formula; system; theory; remark; net Mo deposition per ALD cycle at 400 °C [atoms/nm²]
molybdenum growth on Mo(110) by thermal ALD with sequential pulses of Mo((CH3)3CN)2Cl2 and N2H4; doses: 10 Pa for 2 s then 100 Pa for 10 s, with 5 s purges; a mean-field microkinetic model on rev-vdW-DF2 (worse than guessing on published processes); "this model missed its lab check; the model has no sink for the precursor's carbon, so any that stays limits growth; no growth of Mo, with solid MoN favoured; that may be false, as this functional puts deposition too far uphill; not yet steady"; 0.00